DFT results

At the r2SCAN+D3(BJ)-ATM level, the (010) surface plane of GaIn2P2As [Cm, monoclinic] (slab thickness = 10.2 Å) shows a CBM depth below vacuum of 4.03 eV.